DFT results

1. hydroxyl-covered monoclinic ZrO2(-111) with a bridging OH density of 4.5 × 10¹⁴ cm⁻², I atom (bonded to C, and to Zr of the surface) of intact adsorbed EtI, at a coverage of 0.75/nm²: HSE06 ΔSCF on r²SCAN+rVV10 geometries (remark: its lab check passed, but had no case like this) core-level I 3d5/2 binding energy (from the vacuum level of the adsorbate-free surface, calibrated to one measured line) 625.74 eV